First-principles data

r2SCAN+rVV10 predicts that a-Si–Ge–O (29.7 at.% Si, 3.7 at.% Ge and 66.7 at.% O) (remark: a learned potential made the glass) has a Cahill minimum lattice thermal conductivity at 300 K of 0.99 W m⁻¹ K⁻¹, a Cahill–Pohl κ_min in the high-temperature limit of 1.1 W m⁻¹ K⁻¹, a longitudinal wave velocity of 5.53 km/s and a transverse sound velocity of 3.37 km/s.

r2SCAN+rVV10 gives a-Ta–Ba–Si–O (19.2 at.% Ta, 7.5 at.% Ba, 5.9 at.% Si and 67.4 at.% O) (remark: a learned potential made the glass) a Cahill minimum lattice thermal conductivity at 300 K of 0.70 W m⁻¹ K⁻¹, a Cahill–Pohl κ_min in the high-temperature limit of 0.75 W m⁻¹ K⁻¹, a longitudinal wave velocity of 3.89 km/s and a transverse sound velocity of 2.15 km/s.